DFT results

Task: estimate the CCSD(T)//ωB97X-D3(BJ) result for the gas-phase ion-pair dissociation e⁻ + WCl3Br → WCl2Br⁺ + Cl⁻ + e⁻ (remark: not checked against measurements; a ground state's spin is unsure).
Answer: 0 K thermochemical threshold energy 8.38 eV